{"compound": "trigonal CeYSbI2", "space_group": "P3m1", "method": "r2SCAN+rVV10", "shortest Y–Sb bond length [Å]": 3.02, "shortest Ce–Sb bond length [Å]": 3.14, "shortest Y–I bond length [Å]": 3.18, "shortest Ce–I bond length [Å]": 3.26}
{"compound": "orthorhombic lithium thallium chloride (LiTl2Cl3)", "space_group": "Pnma", "method": "r2SCAN+rVV10", "shortest Li–Cl bond length [Å]": 2.35, "shortest Tl–Cl bond length [Å]": 3.07}
{"compound": "tetragonal Sr-Ag-In compound SrAg2In2", "space_group": "I4/mmm", "method": "r2SCAN", "shortest Ag–In bond length [Å]": 2.77, "shortest Sr–Ag bond length [Å]": 3.62}
{"compound": "monoclinic C19H12O2S2", "space_group": "C2/c", "method": "r2SCAN+rVV10", "shortest C–H bond length [Å]": 1.08, "shortest C–O bond length [Å]": 1.24, "distance between nearest carbon atoms [Å]": 1.36, "shortest C–S bond length [Å]": 1.70}
{"compound": "monoclinic cesium bismuth bromide (CsBiBr4)", "space_group": "P21/c", "method": "r2SCAN+rVV10", "shortest Bi–Br bond length [Å]": 2.70, "shortest Cs–Br bond length [Å]": 3.57}
{"compound": "cubic Sc-Cu-Sn compound Sc12Cu6Sn", "space_group": "Im-3", "method": "r2SCAN", "distance between nearest copper atoms [Å]": 2.36, "shortest Sc–Cu bond length [Å]": 2.50, "shortest Sc–Sn bond length [Å]": 3.21}
{"compound": "orthorhombic hafnium cobalt telluride (Hf5Co2Te2)", "space_group": "Cmcm", "method": "r2SCAN", "shortest Hf–Co bond length [Å]": 2.51, "shortest Hf–Te bond length [Å]": 2.93}
{"compound": "MgNbFe4", "space_group": "F-43m", "method": "r2SCAN", "distance between nearest iron atoms [Å]": 2.41, "shortest Mg–Fe bond length [Å]": 2.85, "shortest Nb–Fe bond length [Å]": 2.85}
{"compound": "triclinic C17H15NO4", "space_group": "P1", "method": "r2SCAN+rVV10", "shortest H–O bond length [Å]": 0.98, "shortest C–H bond length [Å]": 1.08, "shortest C–O bond length [Å]": 1.22, "shortest O–N bond length [Å]": 1.23, "distance between nearest carbon atoms [Å]": 1.33}
{"compound": "tetragonal La2Pt4GeSi3", "space_group": "P-4m2", "method": "r2SCAN", "shortest Pt–Si bond length [Å]": 2.45, "shortest Pt–Ge bond length [Å]": 2.49, "shortest La–Ge bond length [Å]": 3.24}
{"compound": "tetragonal potassium cobalt oxide (K6Co2O5)", "space_group": "P42/mnm", "method": "r2SCAN+U", "shortest Co–O bond length [Å]": 1.82, "shortest K–O bond length [Å]": 2.58}
{"compound": "tetragonal Y5SbTe4", "space_group": "I4/mmm", "method": "r2SCAN+rVV10", "shortest Y–Sb bond length [Å]": 2.95, "shortest Y–Te bond length [Å]": 3.06}
{"compound": "cubic Sr-Pd-In compound Sr12Pd6In", "space_group": "Im-3", "method": "r2SCAN", "distance between nearest palladium atoms [Å]": 2.67, "shortest Sr–Pd bond length [Å]": 3.02, "shortest Sr–In bond length [Å]": 3.92}
{"compound": "ScWMo", "space_group": "Imma", "method": "r2SCAN", "distance between nearest molybdenum atoms [Å]": 2.67, "shortest W–Mo bond length [Å]": 2.69, "shortest Sc–W bond length [Å]": 3.14}
{"compound": "tetragonal lanthanum copper gold germanide (LaCuAuGe2)", "space_group": "I-4m2", "method": "r2SCAN", "distance between nearest germanium atoms [Å]": 2.50, "shortest Au–Ge bond length [Å]": 2.56, "shortest Cu–Ge bond length [Å]": 2.56, "shortest La–Ge bond length [Å]": 3.30}
{"compound": "orthorhombic calcium palladium silicide (Ca2Pd7Si4)", "space_group": "Pmn21", "method": "r2SCAN", "shortest Pd–Si bond length [Å]": 2.34, "shortest Ca–Si bond length [Å]": 3.03}